Task: estimate the rVV10 result for W2Nb2S4TeSe3 (Pm) (remark: doubtful: the cell and its end members may not have kept one structure).
Answer: energy of mixing from WNbS2Se2 and WNbS2Te2 in the R3m structure 1.910 meV/atom